{"compound": "ordered TiSe₁.₅S₀.₅", "system": "isolated sheet", "method": "SevenNet-0 (machine-learned potential)", "remark": "doubtful: the cell and its end members may not have kept one structure", "energy of mixing from TiS2 and TiSe2 as such sheets [meV/atom]": -5.900}